Computed values

Sb1 Sc1 Se2 Te1 [Cm], free-standing 2D crystal, 2 layers
functional: LDA
remark: doubtful
ionization energy: 4.31 eV